DFT results

NbV3C2 (Imma), (031) surface / r²SCAN / E_vac − EF: 4.16 eV
MnInCr4Se8 (F-43m) / r²SCAN / mass density: 5.32 g/cc / energy relative to competing phases: 13 meV per atom / energy of cohesion: 3.67 eV per atom / D(EF): 0.39 per eV per atom
MgTe2O5 (Pbcn, #60) / r²SCAN+rVV10 / total magnetic moment per atom: 0.00 Bohr magnetons per atom
Ta2BC (Cmcm, #63) / r²SCAN / ΔHf: -0.74 eV per atom
SnP2N4 (Pna21, #33) / r²SCAN+rVV10 / ΔHf: -0.51 eV per atom
Be2Sr2O3Te (R32, #155) / HSE06 / ΔHf: -2.62 eV per atom
CsZnScSeS2 (Cmc21) / HSE06 / volume: 26.4 Å³/atom
NaBC7 (Pmm2) / r²SCAN / total magnetic moment per atom: 0.00 Bohr magnetons per atom
Sc3LiSb2Te2 (R-3m, #166) / r²SCAN / total magnetic moment per atom: 0.00 Bohr magnetons per atom
AlCo3Ta2(10-13) surface (P63/mmc, #194) / r²SCAN / E_surf: 2.70 J/m²
K2ReO4 (I4/mmm) / r²SCAN / calculated Eg^dir: 0.08 eV
Ta5HfN10 (Amm2, #38) / r²SCAN / ΔHf: -1.25 eV per atom
Mg3Co2Sc2O8 (Fmmm) / HSE06 / total magnetic moment per atom: 0.00 Bohr magnetons per atom
MnCu11As4S13 (I-4, #82) / r²SCAN / calculated Eg: 0.00 eV
Y3Ge4Br (Pmmn) / r²SCAN+rVV10 / mass density: 5.93 g/cc / energy relative to competing phases: 66 meV per atom / energy of cohesion: 4.85 eV per atom / D(EF): 0.32 per eV per atom
CrBa4GeS8(010) surface (Pmc21, #26), slab: large / the study of adsorption in HSE06+D4 (starting from r²SCAN's structures) / adsorption energy ΔE_H calculated with HSE06+D4: 0.29 eV